Computed values

| formula | case | functional | remark | result |
|---|---|---|---|---|
| Mo(100) surface carrying 1.3 adsorbed fluorine atoms per nm², with no termination before adsorption | surface area of 0.79 nm² per cell | r2SCAN+rVV10 | a rebuilt layer, which a real surface needn't reach; from a provisional projection; r2SCAN+rVV10's magnetism here may be an artefact | mean F-Mo ICOHP for added F bonded to 2 Mo -2.55 eV; mean ICOBI per F–Mo bond, added F with 2 Mo neighbours 0.29 |
| initially clean α-MoO3(010) slab in which 0.8 oxygen atoms per nm² have each been exchanged for 2 F | surface area of 1.29 nm² per cell | r2SCAN+rVV10 | from a provisional projection; the slab may be too thin | avg. F-Mo ICOHP (added F bonded to 2 Mo, ≥1 of them over 0.6 Å above it) -2.62 eV; mean ICOBI per F–Mo bond for added F coordinated to 2 Mo and lying more than 0.6 Å below at least one of them 0.28 |